{"formula": "Ca4Sn3O10", "sg": "I4/mmm", "xc": "AM05", "electron effective mass [m_0]": 0.31}
{"formula": "C₂₀H₈N₂S₄", "sg": "P2₁", "case": "at 3 GPa", "xc": "rVV10", "electron effective mass [m_0]": 6.46}
{"formula": "Mg₄HgSe₅", "sg": "R-3m", "xc": "vdW-DF3-opt1", "remark": "doubtful: the gap is so narrow that the bands may be inverted", "electron effective mass [m_0]": 0.28}
{"formula": "LuTiNO₂", "sg": "Imma", "xc": "DFT (PBEsol)", "electron effective mass [m_0]": 0.45}
{"formula": "tetragonal calcium titanate perovskite", "case": "-2.25% uniaxial strain along [001], other dimensions held", "xc": "mTASK", "remark": "doubtful", "electron effective mass [m_0]": 0.80}
{"formula": "strontium peroxide", "sg": "C2/c", "case": "+2.25% shear strain between [010] and [001]", "xc": "M06-SX", "remark": "doubtful: the differences between the cells may be largely numerical noise or rounding", "electron effective mass [m_0]": 0.89}
{"formula": "Mg5CdS2Se4", "sg": "P1", "xc": "mBJ", "electron effective mass [m_0]": 0.29}
{"formula": "Al8P5Sb3", "sg": "Amm2", "xc": "mBJ", "remark": "doubtful", "electron effective mass [m_0]": 0.39}
{"formula": "Cs₄Cu₂PBi", "sg": "Amm2", "xc": "DFT-LDA", "electron effective mass [m_0]": 0.43}
{"formula": "C₈H₁₀N₁₄O₄", "sg": "P-1", "case": "-2% biaxial strain in the (001) plane", "xc": "r2SCAN+D3(BJ)", "remark": "doubtful", "electron effective mass [m_0]": 3.05}
{"formula": "Sc2Te3", "sg": "Fmm2", "xc": "TASK", "electron effective mass [m_0]": 0.67}
{"formula": "Y₃AsO₆", "sg": "R-3", "xc": "r2SCAN meta-GGA", "electron effective mass [m_0]": 2.95}
{"formula": "cesium hexafluoroosmate(V)", "sg": "R-3m", "xc": "r2SCAN meta-GGA", "remark": "doubtful: two programs disagree under PBEsol", "electron effective mass [m_0]": 5.41}
{"formula": "C₄Cl₄S₃", "sg": "P-1", "xc": "HISS+SOC", "electron effective mass [m_0]": 1.35}
{"formula": "IrN2", "sg": "P21/c", "case": "+1% uniaxial strain along [010], other dimensions held", "xc": "DFT (PBEsol)", "electron effective mass [m_0]": 1.41}
{"formula": "Zn₄InAlO₇", "sg": "P6₃/mmc", "xc": "r2SCAN meta-GGA", "electron effective mass [m_0]": 0.26}